DFT results

Zr2Pt3 (Cmcm)
functional: r²SCAN
resistivity–mean free path product along the worst axis: 19.5 ×10⁻¹⁶ Ω m²